Calculated properties

With r²SCAN on r²SCAN+rVV10 geometries, we obtain for a surface O atom (bonded to H and Hf, and to Ru of the adsorbate; accepting an H bond from O; level with the adsorbate-free surface's top heavy atom) beside intact adsorbed RuO4 on hydroxyl-covered m-HfO2(-111) with terminal OH at 2.3/nm², bridging OH at 2.3/nm² and H2O at 2.3/nm² (adsorbed at an areal density of 0.76/nm²) (remark: a bond of the surface opens) an atoms-in-molecules (AIM) charge on O in the ground state of -1.23 e and a Q_Bader of O (final state, incl. core-hole charge) of -0.80 e.
With HSE06 on r²SCAN geometries, we obtain for a Ga atom (neighbours O at 1.81, 1.86 and 1.89 Å; nearest metal Ga at 3.00 Å; 1.82 Å from the defect) with the most spin in its sphere at an O vacancy with one H 2.5 Å away (charge 0; as H on metal; the missing O was bonded to 1 In and 3 Ga; the metals nearest to the vacant site are Ga at 1.8 Å, Ga at 2.0 Å, Ga at 2.3 Å, In at 2.6 Å and Ga at 3.2 Å) in a-InGaO (In:Ga = 1:2) (remark: not checked against measurements; a learned potential made the glass; this method's Ga and In couplings were 30 to 70% too small in two measured radicals; the isotropic part lacks core polarization; this form is never the stable one in HSE06) an isotropic hyperfine parameter for ⁶⁹Ga of 2085 MHz, a smallest-magnitude principal component of the ⁶⁹Ga HFC tensor of 2011 MHz, an intermediate-magnitude ⁶⁹Ga A-tensor principal component of 2013 MHz and a gallium-69 principal hyperfine parameter A of largest magnitude of 2231 MHz.
With a mean-field microkinetic model on RPBE//rev-vdW-DF2 (worse than guessing on published processes), we obtain for thermal ALD of NiSi on Ni/Si-terminated NiSi(010) (axes b < a < c) from Ni(CH2CHCH2)2, then SiH2Cl2 (doses: 10 Pa for 2 s then 100 Pa for 10 s, with 5 s purges) (remark: this model missed its lab check; growth from the precursor alone may be false; the precursor already loosens a ligand as it lands; the model has no sink for the precursor's carbon, so any that stays limits growth; saturation is unsure, as dense layers rebuild the surface; unlimited, CVD-like growth from an endless supply of gas, off the film's composition, with solid C favoured; the precursor alone deposits more if its residues can form a compound) a net growth per cycle (GPC) of Ni at 300 °C of 3.0 atoms/nm², a net growth per cycle (GPC) of Si at 300 °C of 0.29 atoms/nm², a net growth per cycle (GPC) of Ni at 400 °C of 280 atoms/nm² and a net growth per cycle (GPC) of Si at 400 °C of 5.7 atoms/nm².
Calculations on an N atom (in C10H31N5Ta; bonded to H, 2 C and Ta; donating an H bond to O) of reacted Ta(NMe2)5 (turned into C10H31N5Ta (with H from the slab, on O)) on hydroxylated monoclinic ZrO2(-111), with 4.5 bridging OH per nm² (coverage 0.75 per nm²) with HSE06 ΔSCF on r²SCAN+rVV10 geometries (remark: not checked against measurements; other products may be lower) yield a core-level N 1s binding-energy shift relative to N bonded to 2 C and Ta in gaseous Ta(NMe2)5, a mean over 5 such atoms of 1.36 eV.
With r²SCAN+rVV10, we obtain for the reaction O-SiH2I* + OH → O-SiHI* + H2O (hydrogen abstraction by a radical; following O-H* + SiH2I2 → O-SiH2I* + HI; the grafted Si is bonded to one O of the surface) on (101) surface of α-cristobalite SiO2 with 4.9 Q³ silanols per nm² (slab area 1.63 nm² per cell) (remark: the saddle may be that of another motion; so low a frequency is only rough) a lower bound on the magnitude of the unstable-mode frequency at the transition state of 149 cm^-1.
With PBEsol on HSE06 geometries, we obtain for the (Si_{Ga}–V_{Ga}) defect complex in gallium phosphide (charge 0, spin 1, about Cs symmetry, nucleus: Si with 4 P at 2.23 to 2.30 Å, part of the defect, 4.55 Å from the atom with the most spin) a net unpaired spin inside the atomic Voronoi polyhedron of 0.001 electrons.
Calculations on the solute element Si at the (111)-oriented free surface of iridium in Fm-3m, No. 225 (substitutional Si in the Ir edge row of a close-packed step (type B, triangular microfacet), Si–Si spacing 8.1 Å along the step, unreconstructed vicinal (332) with 12.5 Å terraces) with PBEsol (remark: converged only to about 0.04 eV) yield a work-function shift Δφ with respect to the clean surface of -0.04 eV.
With HSE06, we obtain for a near-interface Hf-O bond in monoclinic HfO2(001) on a-SiO2 (0.1 Å into the monoclinic HfO2 from interface 2, total charge 0, reaction: among the atoms of Hf-O + H2, a step that breaks Si-O and H-H and forms Si-H, Si-O and O-H) (remark: one path at one site in one model; a more direct path may be much lower; not checked against measurements) an energy barrier from the initial state to the transition state of 2.18 eV and a barrier height for the reverse reaction of 0.90 eV.